DFT results

Compound; Symmetry; Functional; net magnetization [μB per atom]
YBiO2Cl2; P4mm; r2SCAN meta-GGA; 0.00